Simulation summary

Rb₂LiAlF₆ (P3̄m1, No. 164) (-1% biaxial strain in the (11-20) plane) was studied in HSE06 (remark: without LO-TO splitting), where its top optical phonon equals 702 cm-1.
Within PET-MAD-S 1.6+D3(BJ) (machine-learned potential), HgB₂C₈N₈ (P3̄m1, No. 164) (-3% biaxial strain in the (0001) plane) (remark: without LO-TO splitting) is found to have a top optical phonon of 2217 cm-1.
Within PBEsol, V₉Ti₂Re (Cmmm, No. 65) (remark: without LO-TO splitting) is found to have a top optical phonon of 275 cm-1.
Mg4CdZnO6 (P-3m1) was studied in SevenNet-0+D3(BJ) (machine-learned potential) (remark: without LO-TO splitting), where its top optical phonon equals 605 cm-1.
Within LDA, Mn₂N (dimanganese nitride) (P6₃/mmc, No. 194) (at 2 GPa) (remark: without LO-TO splitting) is found to have a top optical phonon of 639 cm-1.
Within r2SCAN, Nb₂WMo (Fm3̄m, No. 225) (remark: without LO-TO splitting) is found to have a top optical phonon of 247 cm-1.
Y3Au2Ga (P4/mmm) was studied in PET-MAD-S 1.6 (machine-learned potential) (remark: without LO-TO splitting), where its top optical phonon equals 164 cm-1.
HfZrS₄ (P2/m, No. 10) (-1% uniaxial strain along [010]) was studied in HSE06+D3 (remark: without LO-TO splitting), where its top optical phonon equals 357 cm-1.